crystal; theory; remark; result
one adsorbed W atom on the bare (10-10) surface of GaN; r2SCAN+rVV10; "a lower site may have been missed; the adatom is metastable, as it's lower once it enters or rearranges the surface; functionals disagree on its spin"; "minimum adatom–N distance in the ground-state adsorption geometry 1.91 Å; adsorption height at the most stable site, measured from the clean surface's topmost atom 1.18 Å; Bader charge in the ground-state adsorption site 1.19 e; Hirshfeld spin moment (absolute value) of the adsorbed atom at its global-minimum adsorption site 1.76 μB"
isolated Mo_ad on Cu(111) with a 1/4 ML N adlayer; r2SCAN+rVV10; "the adatom is metastable, as it's lower once it enters or rearranges the surface; the added element's arrangement is assumed"; "minimum adatom–N distance in the ground-state adsorption geometry 1.82 Å; adsorption height at the most stable site, measured from the clean surface's topmost atom 1.17 Å; Bader charge in the ground-state adsorption site 1.84 e; Hirshfeld spin moment (absolute value) of the adsorbed atom at its global-minimum adsorption site 0.00 μB"
a single Ge adatom on bare TiN(100); r2SCAN+rVV10; -; "shortest adatom–N bond length at the saddle point of the hop with the lowest activation energy 2.25 Å; elevation above the unadsorbed surface's outermost atom at the activated state of the easiest hop 1.77 Å; Bader charge at the saddle point of the lowest-barrier hop 0.07 e; magnitude of the adatom's Hirshfeld magnetic moment (spin only) at the easiest hop's transition state 0.00 μB"
isolated Pt adatom on clean β-Si₃N₄(0001); r2SCAN+rVV10; the surface is metastable, as it has a lower form; "shortest adatom–N bond length at the saddle point of the hop with the lowest activation energy 1.94 Å; elevation above the unadsorbed surface's outermost atom at the activated state of the easiest hop 1.46 Å; Bader charge at the saddle point of the lowest-barrier hop -0.15 e; magnitude of the adatom's Hirshfeld magnetic moment (spin only) at the easiest hop's transition state 0.00 μB"
one adsorbed Rh atom on the bare (10-10) surface of AlN; r2SCAN+rVV10; -; "shortest adatom–N bond length at the saddle point of the hop with the lowest activation energy 2.03 Å; elevation above the unadsorbed surface's outermost atom at the activated state of the easiest hop 1.90 Å; Bader charge at the saddle point of the lowest-barrier hop -0.26 e; magnitude of the adatom's Hirshfeld magnetic moment (spin only) at the easiest hop's transition state 0.99 μB"
isolated Al adatom on the clean (001) surface of tetragonal β-Mo₂N-type W₂N; rev-vdW-DF2; the surface is metastable, as it has a lower form; "shortest adatom–N bond length at the saddle point of the hop with the lowest activation energy 2.49 Å; elevation above the unadsorbed surface's outermost atom at the activated state of the easiest hop 1.82 Å; Bader charge at the saddle point of the lowest-barrier hop 0.65 e; magnitude of the adatom's Hirshfeld magnetic moment (spin only) at the easiest hop's transition state 0.00 μB"
single Cu adatom on θ-TaN(0001), with a full layer of NH in the places of the next N; rev-vdW-DF2; an idealized termination; "minimum adatom–N distance in the ground-state adsorption geometry 1.98 Å; adsorption height at the most stable site, measured from the clean surface's topmost atom -0.03 Å; Bader charge in the ground-state adsorption site 0.52 e; Hirshfeld spin moment (absolute value) of the adsorbed atom at its global-minimum adsorption site 0.00 μB"